Compound & Symmetry & Case & Theory & Result \\
\hline
trigonal ZnCuS2 & P3m1 & (11-20) surface plane, d_slab = 5.5 Å & DFT (PBE) & electronic density of states near the Fermi level (within about 0.2 eV) 0.840 states/eV per atom \\
FeB & - & (001) film, about 7 Å thick, with Al for the outermost B & DFT (PBEsol) & electronic density of states near the Fermi level (within about 0.2 eV) 0.672 states/eV per atom; spin polarisation in the vicinity of the Fermi level -41.84 %; maximum site-projected spin moment 1.680 μB \\
orthorhombic AgW2 & Fmmm & (010) surface plane, d_slab = 6.6 Å & DFT (PBE) & electronic density of states near the Fermi level (within about 0.2 eV) 0.822 states/eV per atom \\
TaWMo & P3m1 & (11-20) surface, 4.5 Å film & DFT (PBE) & electronic density of states near the Fermi level (within about 0.2 eV) 1.221 states/eV per atom \\